Simulation summary

Formula; Case; Functional; A_iso(¹³C) [MHz]; ¹³C anisotropic hyperfine parameter b (A∥ = a + 2b) [MHz]; Atomic spin population (Voronoi partitioning) [electrons]; Integrated s spin density inside the atomic PAW sphere [electrons]; Integrated p spin density inside the atomic PAW sphere [electrons]
4H-SiC; W interstitial, 4H polytype, charge +1, spin 1/2, about C3v symmetry, nucleus: C with 4 Si at 1.88 to 1.89 Å, 5.06 Å from the atom with the most spin, mean of 3 alike; HSE06; 7.33; 0.56; 0.005; 0.001; 0.003